We ran DFT (PBEsol) on a neutral Cl vacancy in InCl (Cmcm) (24-atom cell, In-rich) and found that its E$_f$ is 1.2 eV.